Calculated properties

| formula | system | theory | remark | log10 of the uptake rate on hydroxylated Si over that on SiOCH (150 °C) | log10 of the uptake rate on hydroxylated Si over that on SiOCH (250 °C) | log10 of the uptake rate on hydroxylated Si over that on SiOCH (350 °C) |
|---|---|---|---|---|---|---|
| Si(100)-(2×1), with one OH and one H on each dimer, and every OH on the same side of the row versus methylated amorphous SiO2 (a model of SiOCH), with 2.8 Si-CH3 and 1.4 OH per nm² | initial uptake of bis(ethylcyclopentadienyl)ruthenium after the inhibitor (dimethylamino)trimethylsilane (100 Pa; a full layer wherever it stays), precursor partial pressure 10 Pa | transition-state theory on HSE06-D3(BJ)//r²SCAN+rVV10 (no better than guessing on published processes) | r2SCAN+rVV10 missed its lab check on sticking probabilities; first steps on ideal surfaces, not a film's selectivity; one patch of a glass that a learned potential made; the slab may have a lower form; this approach missed its lab check on selectivity; uptake on hydroxylated Si may be too low | -53.7 | -44.7 | -38.1 |